DFT results

crystal  space group  method  result
Rb3Au3Bi2  R-3m  r2SCAN+rVV10 shifted to the HSE06 gap  long-wavelength index of refraction 3.20; ε∞ 10.3; 589 nm refractive index 4.60; static electronic birefringence 0.194; birefringence value (Δn) at λ = 589 nm 0.041; direct absorption onset at α = 1 μm⁻¹ 1.69 eV
Fe4Pt5Au  P4/mmm  DFT-r2SCAN  Drude plasma energy ħΩ_p 6.53 eV; rms Fermi velocity ⟨v_F²⟩^(1/2) 6.09 ×10⁵ m/s; bulk resistivity × electron mean free path 8.43 ×10⁻¹⁶ Ω m²; lowest free-carrier plasma energy 5.50 eV; maximum Drude plasma frequency 6.99 eV; best-axis ρλ 6.85 ×10⁻¹⁶ Ω m²